First-principles data

We ran r²SCAN+U on MgMnF4 [P21/c] and found that its electrons per atom (filled shells, Mn 3d) is 5.1, its band centre from the valence band top (filled shells, Mn 3d) is -1.62 eV, its electrons per atom (filled shells, F 2p) is 5.8 and its band centre from the valence band top (filled shells, F 2p) is -4.29 eV.
We ran r²SCAN on Ba2AgAu6Bi [C2/m] and found that its electrons per atom (filled shells, Bi 6s) is 1.9, its band centre from the Fermi level (filled shells, Bi 6s) is -11.01 eV, its electrons per atom (filled shells, Bi 6p) is 3.9 and its band centre from the Fermi level (filled shells, Bi 6p) is -2.86 eV.
We ran r²SCAN+rVV10 on K2ZnSiTe4 [I-42m] and found that its electrons per atom (filled shells, K 3p) is 6.0, its band centre from the valence band top (filled shells, K 3p) is -13.89 eV, its electrons per atom (filled shells, Zn 3d) is 10, its band centre from the valence band top (filled shells, Zn 3d) is -6.48 eV, its electrons per atom (filled shells, Si 3p) is 2.5 and its electrons per atom (filled shells, Te 5s) is 1.8.
We ran r²SCAN on AgGaAl [I4mm] and found that its electrons per atom (filled shells, Ag 4d) is 9.8, its band centre from the Fermi level (filled shells, Ag 4d) is -5.61 eV, its electrons per atom (filled shells, Ga 4s) is 1.3, its band centre from the Fermi level (filled shells, Ga 4s) is -5.72 eV, its electrons per atom (filled shells, Ga 4p) is 2.1 and its band centre from the Fermi level (filled shells, Ga 4p) is -4.25 eV.
We ran r²SCAN on Na3LiAg4Cl8 [R-3m] and found that its electrons per atom (filled shells, Ag 4d) is 9.9, its band centre from the valence band top (filled shells, Ag 4d) is -1.56 eV, its electrons per atom (filled shells, Cl 3p) is 5.7 and its band centre from the valence band top (filled shells, Cl 3p) is -2.60 eV.
We ran r²SCAN+rVV10 on CaN2I2 [C2/m] and found that its electrons per atom (filled shells, N 2p) is 3.0, its band centre from the valence band top (filled shells, N 2p) is -4.91 eV, its electrons per atom (filled shells, I 5p) is 5.7 and its band centre from the valence band top (filled shells, I 5p) is -1.04 eV.
We ran r²SCAN on HfNiRuAl [F-43m] and found that its electrons per atom (filled shells, Al 3p) is 2.3 and its band centre from the Fermi level (filled shells, Al 3p) is -3.70 eV.
When Lu2RhIr [Fm-3m] is calculated with r²SCAN, the electrons per atom (filled shells, Lu 5d) is 2.1, the band centre from the Fermi level (filled shells, Lu 5d) is -2.90 eV, the electrons per atom (filled shells, Lu 4f) is 14, the band centre from the Fermi level (filled shells, Lu 4f) is -4.35 eV, the electrons per atom (filled shells, Rh 4d) is 8.4 and the band centre from the Fermi level (filled shells, Rh 4d) is -2.53 eV.
When Mn2Co6C [Fm-3m] is calculated with r²SCAN, the electrons per atom (filled shells, Mn 3d) is 5.7, the band centre from the Fermi level (filled shells, Mn 3d) is -2.24 eV, the electrons per atom (filled shells, Co 3d) is 7.8, the band centre from the Fermi level (filled shells, Co 3d) is -2.00 eV, the electrons per atom (filled shells, C 2p) is 3.4 and the band centre from the Fermi level (filled shells, C 2p) is -5.92 eV.
We ran r²SCAN on K2SrF6 [P-1] and found that its electrons per atom (filled shells, K 3p) is 6.0, its band centre from the valence band top (filled shells, K 3p) is -9.44 eV, its electrons per atom (filled shells, F 2p) is 5.5 and its band centre from the valence band top (filled shells, F 2p) is -1.10 eV.
We ran r²SCAN on Zr3GeC2 [P63/mmc] and found that its electrons per atom (filled shells, Zr 4d) is 2.9, its electrons per atom (filled shells, Ge 4s) is 1.5, its band centre from the Fermi level (filled shells, Ge 4s) is -8.67 eV, its electrons per atom (filled shells, Ge 4p) is 2.8, its band centre from the Fermi level (filled shells, Ge 4p) is -2.71 eV and its electrons per atom (filled shells, C 2p) is 3.3.
We ran r²SCAN on CaPt2Sn2 [P21/m] and found that its electrons per atom (filled shells, Pt 5d) is 9.1, its band centre from the Fermi level (filled shells, Pt 5d) is -3.58 eV, its electrons per atom (filled shells, Sn 5s) is 1.5, its band centre from the Fermi level (filled shells, Sn 5s) is -7.85 eV, its electrons per atom (filled shells, Sn 5p) is 2.9 and its band centre from the Fermi level (filled shells, Sn 5p) is -3.48 eV.
When CoAu2InO6 [C2/c] is calculated with r²SCAN+U, the electrons per atom (filled shells, In 5p) is 0.7, the band centre from the valence band top (filled shells, In 5p) is -3.97 eV, the electrons per atom (filled shells, O 2p) is 4.9 and the band centre from the valence band top (filled shells, O 2p) is -3.52 eV.
We ran r²SCAN on Ti4MoRh3 [I4/mmm] and found that its electrons per atom (filled shells, Ti 3d) is 2.8, its band centre from the Fermi level (filled shells, Ti 3d) is -2.61 eV, its electrons per atom (filled shells, Mo 4d) is 5.6, its band centre from the Fermi level (filled shells, Mo 4d) is -2.15 eV, its electrons per atom (filled shells, Rh 4d) is 8.3 and its band centre from the Fermi level (filled shells, Rh 4d) is -3.64 eV.
We ran r²SCAN on TaAsO4 [Pnna] and found that its electrons per atom (filled shells, O 2p) is 4.9 and its band centre from the valence band top (filled shells, O 2p) is -3.00 eV.
When Cs6CdS4 [P63mc] is calculated with r²SCAN+rVV10, the electrons per atom (filled shells, Cs 5p) is 6.0, the band centre from the valence band top (filled shells, Cs 5p) is -8.27 eV, the electrons per atom (filled shells, Cd 4d) is 10, the band centre from the valence band top (filled shells, Cd 4d) is -7.05 eV, the electrons per atom (filled shells, S 3p) is 5.4 and the band centre from the valence band top (filled shells, S 3p) is -0.61 eV.
We ran r²SCAN+rVV10 on PbSCl [C2/m] and found that its electrons per atom (filled shells, Pb 6s) is 2.0, its band centre from the valence band top (filled shells, Pb 6s) is -7.35 eV, its electrons per atom (filled shells, Pb 6p) is 1.4, its electrons per atom (filled shells, S 3p) is 4.4, its band centre from the valence band top (filled shells, S 3p) is -3.32 eV and its electrons per atom (filled shells, Cl 3p) is 5.5.
We ran r²SCAN on Zr4AuGe [P4/mcc] and found that its electrons per atom (filled shells, Ge 4p) is 3.0 and its band centre from the Fermi level (filled shells, Ge 4p) is -2.88 eV.
We ran r²SCAN on Y2Ni3Si [P63/mmc] and found that its electrons per atom (filled shells, Y 4d) is 2.3, its band centre from the Fermi level (filled shells, Y 4d) is -2.54 eV, its electrons per atom (filled shells, Ni 3d) is 8.8, its band centre from the Fermi level (filled shells, Ni 3d) is -2.03 eV, its electrons per atom (filled shells, Si 3p) is 3.2 and its band centre from the Fermi level (filled shells, Si 3p) is -3.46 eV.
When K7AuH5 [Cmcm] is calculated with r²SCAN+rVV10, the electrons per atom (filled shells, K 3p) is 6.0, the band centre from the Fermi level (filled shells, K 3p) is -15.97 eV, the electrons per atom (filled shells, Au 5d) is 9.9, the band centre from the Fermi level (filled shells, Au 5d) is -4.42 eV, the electrons per atom (filled shells, H 1s) is 1.6 and the band centre from the Fermi level (filled shells, H 1s) is -3.41 eV.
When La6IrIn2 [P-62m] is calculated with r²SCAN, the electrons per atom (filled shells, La 5d) is 2.2, the band centre from the Fermi level (filled shells, La 5d) is -1.39 eV, the electrons per atom (filled shells, La 4f) is 0.1, the band centre from the Fermi level (filled shells, La 4f) is -1.24 eV, the electrons per atom (filled shells, Ir 5d) is 7.9 and the band centre from the Fermi level (filled shells, Ir 5d) is -2.70 eV.
We ran r²SCAN+U+rVV10 on KTi2Br7 [P21/m] and found that its electrons per atom (filled shells, K 3p) is 6.0, its band centre from the valence band top (filled shells, K 3p) is -13.28 eV, its electrons per atom (filled shells, Ti 3d) is 2.5, its band centre from the valence band top (filled shells, Ti 3d) is -1.93 eV, its electrons per atom (filled shells, Br 4p) is 5.4 and its band centre from the valence band top (filled shells, Br 4p) is -2.41 eV.
We ran r²SCAN on Sr2Rh4SnSb3 [P-4m2] and found that its electrons per atom (filled shells, Sb 5s) is 1.6, its band centre from the Fermi level (filled shells, Sb 5s) is -10.14 eV, its electrons per atom (filled shells, Sb 5p) is 3.5 and its band centre from the Fermi level (filled shells, Sb 5p) is -3.69 eV.
When Ba2Cu5Zn5 [Pmmm] is calculated with r²SCAN, the electrons per atom (filled shells, Ba 5p) is 6.0, the band centre from the Fermi level (filled shells, Ba 5p) is -13.46 eV, the electrons per atom (filled shells, Cu 3d) is 9.8, the band centre from the Fermi level (filled shells, Cu 3d) is -3.03 eV, the electrons per atom (filled shells, Zn 3d) is 10 and the band centre from the Fermi level (filled shells, Zn 3d) is -7.46 eV.